Computed values

| crystal | symmetry | theory | remark | result |
|---|---|---|---|---|
| In₂PAs | P4̄m2, no. 115 | HSE06 | - | computed band-gap energy 0.43 eV |
| ZrTi2PdSi4 | Pmmm | r2SCAN | - | computed band-gap energy 0.00 eV |
| Rb₄WS₄ | P4̄3m, no. 215 | optB88-vdW | - | near-Fermi-level density of states (DOS, window half-width ≈ 0.2 eV) 1.062 states/eV per atom |
| Na₆Te₂O₈FCl | Fm3̄m, no. 225 | MS2 | doubtful: it includes the strain energy of another functional's geometry | formation enthalpy -1.69 eV/atom |